Calculated properties

Formula & Symmetry & Case & Theory & Remark & Result \\
\hline
CaFeGe2Mn(100) slab & I-4m2, no. 119 & 5.8-Å-thick slab & DFT-PBEsol & - & WF 3.87 eV \\
Cl6Mg2Mn & - & chlorine-site sulfur (next to 1 Mg and 2 Mn) in a sheet, 1/18 substitution & DFT-HSE06 & - & theoretical largest spacing between adjacent energy levels near the Fermi level 2.797 eV; total spin magnetic moment of the cell 14 Bohr magnetons; maximum local spin moment 4.570 Bohr magnetons \\
MnAg3Se4 & I-42m & - & MACE-MPA-0 (machine-learned potential) & - & lowest optical-branch frequency at the BZ center (negative for an imaginary mode) 34.86 cm⁻¹ \\
Fe3Li4NbO12 & P2, no. 3 & iron-site ruthenium (site 2 of 3), 1/6 substitution & OFR2 & not the ground state; doubtful: the run may have ended in a false, metastable or unconverged electronic or spin state & total spin magnetic moment of the cell 16 Bohr magnetons; maximum local spin moment 2.182 Bohr magnetons \\
Tl3Cd2I7 & Pbam & - & DFT-PBEsol & - & a-axis lattice constant 13.31 Å; lattice parameter b 14.74 Å; lattice parameter c 4.503 Å; ρ 6.486 g/cc; average nearest-neighbor distance 3.034 Å; shortest nearest-neighbor distance 2.769 Å \\
NbRu2Ti & P4/mmm, no. 123 & neutral vacant niobium site, 32-atom host supercell & DFT-HSE06 & - & density of states N(E) averaged over approximately E_F ± 0.4 eV 0.342 states/eV per atom \\
C2OSZr4 & C2/m, no. 12 & - & DFT-PBEsol & - & density of states N(E) averaged over approximately E_F ± 0.4 eV 0.301 states/eV per atom \\
Sc4BiSe2 & P21/m & - & optB88-vdW & - & density of states N(E) averaged over approximately E_F ± 0.4 eV 0.696 states/eV per atom \\